Formula & Symmetry & System & Functional & Distance between the film's outermost nuclei other than H [Å] & Shortest distance between two atoms other than H [Å] \\
\hline
ordered Sn$_{0.25}$Si$_{0.75}$ & Fmm2 & (010) facet, 4.8 Å film with H-terminated surfaces & PBEsol & 3.502 & 2.361 \\